Simulation summary

According to RPBE//rev-vdW-DF2, CH₃* dissociation to CH₂* + H* at the (100) surface of rhodium has an ETS − EIS, with the adsorbed reactant as initial state of 0.38 eV.
According to rev-vdW-DF2, the reaction Al(CH3)2(Cp)* → Al(CH3)2* + (Cp)* on Al-terminated RuAl(100) (remark: this method missed its lab check; an adsorbate's ring lies on the surface, and has nearly left its metal) has an ETS − EIS, with the adsorbed reactant as initial state of 0.19 eV.
According to optB88-vdW//rev-vdW-DF2, the reaction Ir(EtCp)(chd)* → Ir(cyclo[CH2CHCHCHCHCH])(EtCp)* + H* on Ir(111) precovered with 5.0 O per nm² (1.61 nm² cell, chd: 1,3-cyclohexadiene) (remark: the same calculation in rev-vdW-DF2 missed its lab check on clean surfaces' barriers; an adsorbed state may be short-lived) has an ETS − EIS, with the adsorbed reactant as initial state of 0.49 eV.
At the optB88-vdW//rev-vdW-DF2 level, the reaction SiH3N(CH3)2* → SiH2N(CH3)2* + H* on Si-terminated MnP-type RhSi(011) (axes b < a < c) precovered with 7.6 Cl per nm² (1.58 nm² cell) (remark: the same calculation in rev-vdW-DF2 missed its lab check on clean surfaces' barriers; the layer rearranges into a higher form than its reference, and a lower one may exist) shows an ETS − EIS, with the adsorbed reactant as initial state of 0.09 eV, a transition-state energy referenced to the vapor-phase reactant of -0.76 eV and a ΔEa,app (covered − clean), with gas-phase reference states of 0.87 eV.
At the optB88-vdW//rev-vdW-DF2 level, the reaction Ru(CH3)Cp(CO)2* → Ru(CH3)(CO)2* + (Cp)* on Ru(0001) precovered with 6.3 CH3 per nm² (cell cross-section 1.59 nm^2) (remark: the same calculation in rev-vdW-DF2 missed its lab check on clean surfaces' barriers; the layer rearranges into a higher form than its reference, and a lower one may exist; the search may have missed a lower arrangement of the layer; a lower path may have been missed; only an estimate, as no saddle converged) shows an ETS − EIS, with the adsorbed reactant as initial state of 1.88 eV and a transition-state energy referenced to the vapor-phase reactant of 0.50 eV.
At the optB88-vdW//rev-vdW-DF2 level, the reaction NiH(tmeda)Cl* → Ni(tmeda)Cl* + H* on Ni(111) (tmeda: tetramethylethylenediamine) (remark: the same calculation in rev-vdW-DF2 missed its lab check) shows an ETS − EIS, with the adsorbed reactant as initial state of 0.23 eV.
According to rev-vdW-DF2, the reaction N2O* → NO* + N* on Mo(110) precovered with 2.7 CH2CHCH2 per nm² (1.12 nm² cell) (remark: this method missed its lab check on clean surfaces' barriers; an adsorbed state may be short-lived; it may split as it lands) has an ETS − EIS, with the adsorbed reactant as initial state of 0.52 eV.
According to rev-vdW-DF2, the Ni(CH₂CHCH₂)(CH₂CHCH)* → Ni(CH₂CHCH₂)* + CH₂CHCH* step on the Ni/Si-terminated NiSi(010) slab (bulk axes ordered b < a < c) (remark: this method missed its lab check) has an ETS − EIS, with the adsorbed reactant as initial state of 0.60 eV.
According to rev-vdW-DF2, Al(CH₃)₂Cl₂(ads) → Al(CH₃)₂Cl(ads) + Cl(ads) on Al/Cu-terminated θ-CuAl₂(101) (remark: this method missed its lab check) has an ETS − EIS, with the adsorbed reactant as initial state of 0.25 eV.
According to r²SCAN+rVV10//rev-vdW-DF2, the dissociation of adsorbed PtI into adsorbed Pt and I on Pt(111) (remark: the same calculation in rev-vdW-DF2 missed its lab check) has an ETS − EIS, with the adsorbed reactant as initial state of 0.36 eV.
At the RPBE//rev-vdW-DF2 level, CH₃CHCHC* dissociation to CH₂CHCHC* + H* at the (0001) surface of cobalt shows an ETS − EIS, with the adsorbed reactant as initial state of 0.60 eV.
According to optB88-vdW//rev-vdW-DF2, Al(CH₃)ClI* → Al(CH₃)I* + Cl* over the clean Al-terminated D023-ZrAl₃(110) surface (remark: the same calculation in rev-vdW-DF2 missed its lab check) has an ETS − EIS, with the adsorbed reactant as initial state of 0.11 eV and a transition-state energy referenced to the vapor-phase reactant of -1.88 eV.
At the rev-vdW-DF2 level, the reaction HCl* → Cl* + H* on Si-terminated IrSi(011) (axes b < a < c) precovered with 12.7 F per nm² (cell cross-section 1.57 nm^2) (remark: this method missed its lab check on clean surfaces' barriers; the surface itself rearranges; the layer rearranges into a lower form than its reference; the layer has a lower arrangement that the search missed; counts from the reactant's rearranged layer; the search may have missed a lower arrangement of the layer; may include a further rebuilding of the surface; the layer is metastable; only an estimate, as no saddle converged; the top lies below the separated reactants or products) shows an ETS − EIS, with the adsorbed reactant as initial state of -0.04 eV.
At the r²SCAN+rVV10//rev-vdW-DF2 level, the splitting of surface-bound SiHCl₃ into adsorbed SiHCl₂ and one chlorine adatom on the silicon-terminated (112) face of tetragonal MoSi₂ precovered with 14.5 fluorine atoms per square nanometer (cell cross-section 1.24 nm^2) (remark: the same calculation in rev-vdW-DF2 missed its lab check on clean surfaces' barriers; the surface itself rearranges; the layer has a lower arrangement that the search missed; the layer rearranges into a higher form than its reference, and a lower one may exist; may include a further rebuilding of the surface) shows an ETS − EIS, with the adsorbed reactant as initial state of 3.40 eV.
According to optB88-vdW//rev-vdW-DF2, Si₃H₈(ads) → SiH₃SiH₂SiH₂(ads) + H(ads) on TiSi₂(111) (C54 phase, Si termination, F precoverage 15.4 nm⁻²) (cell cross-section 1.36 nm^2) (remark: the same calculation in rev-vdW-DF2 missed its lab check on clean surfaces' barriers; the surface itself rearranges; the layer rearranges into a lower form than its reference; an adsorbed state may be short-lived; it may split as it lands; the layer has a lower arrangement that the search missed; counts from the reactant's rearranged layer; may include a further rebuilding of the surface) has an ETS − EIS, with the adsorbed reactant as initial state of 1.49 eV.
According to r²SCAN+rVV10//rev-vdW-DF2, *SiH₂F₂ → *SiH₂F + *F on Mo₅Si₃(110) (Si-terminated) (remark: the same calculation in rev-vdW-DF2 missed its lab check; it probably has a faster way to split) has an ETS − EIS, with the adsorbed reactant as initial state of 1.50 eV and a transition-state energy referenced to the vapor-phase reactant of 0.11 eV.